Calculated properties

According to PBEsol, CsRbLi2GeO4 (space group P-1) (on the lattice of CsRbLi2SiO4) has a calculated smallest valence-to-conduction band gap at the same k-point of 4.083 eV.